DFT results

- Ti4MoC5 (space group R-3m), W substituting for Ti (site 1 of 2), 1 in 16: DFT (r2SCAN) substitutional energy 1.45 eV
- SrRhGe<sub>3</sub> (space group I4mm), neutral Ge on the Rh site, vs. pure elements, 25 atoms/cell: PET-OMat-S (machine-learned potential) formation energy E<sub>f</sub> 1.79 eV